DFT results

MS-B86bl run on Sn₂ZnPdSr, thin film exposing the (100) face, approximately 9 Å thick, indexed in the ordered unit cell, with Au on the outermost Pd sites finished: DOS within ~0.2 eV of EF = 0.455 states/eV per atom
MACE-MPA-0 (machine-learned potential) run on ScYSb (P4/nmm), (100) face, slab thickness = 10.7 Å finished: surface energy γ = 1.00 J m⁻²
r²SCAN run on Ni₅Pt₃ (Cmmm) (remark: doubtful: it includes the strain energy of another functional's geometry) finished: E_form = -0.09 eV/atom
vdW-DF3-opt2 run on Zn₃CaGe₂ (C2/m), (100) face, slab thickness = 7.2 Å finished: WF = 4.00 eV
HSE run on Ca2RhIr3Sn4 (C222), As substituting for Sn (site 2 of 3), 1 in 12 finished: DOS within ~0.4 eV of EF = 0.386 states/eV per atom
DFT-LDA run on β-Co, (111) face, slab thickness = 8.0 Å finished: net spin moment = 1.63 μB per atom
HSE run on SnNi₂Y₂ (Immm), (010) face, slab thickness = 8.3 Å finished: DOS within ~0.2 eV of EF = 0.602 states/eV per atom
r²SCAN run on HgCaO₂ (P6₃/mmc), (112̄0) face, slab thickness = 5.3 Å finished: surface energy γ = 0.71 J m⁻²
rev-vdW-DF2 run on Ga₂Ba₃ (C2/c), (110) face, slab thickness = 6.1 Å finished: DOS within ~0.2 eV of EF = 0.987 states/eV per atom
GGA-PBEsol run on SnGe4Si (Cm), (010) surface, 6.1 Å film, hydrogen-capped finished: ionization energy = 4.59 eV
HSE03 run on Ni₂Si (P4/nmm), (100) face, slab thickness = 5.1 Å (remark: doubtful: it includes the strain energy of another functional's geometry) finished: surface energy γ = 1.97 J m⁻²
SevenNet-0 (machine-learned potential) run on VTa₃Ti₄N₄ (I4mm) finished: E_form = -1.13 eV/atom
r²SCAN run on CuRu11Ir15Co9 (P31m) finished: lattice parameter along the a axis = 4.654 Å, lattice parameter c = 25.41 Å
PET-OMat-S (machine-learned potential) run on IrRuLaB₂ (I4̄m2) finished: bulk elastic modulus = 126 GPa
SevenNet-l3i5 (machine-learned potential) run on NbS (P3̄m1), B substitutional on S, substituted fraction x = 1/18 finished: energy of substitution = 0.48 eV
MS-PBEl run on PdNbGe (P6̄2m), neutral vacant Nb site, 27-atom supercell, referenced to the pure elements (remark: doubtful: it includes the strain energy of another functional's geometry) finished: E_f = 1.23 eV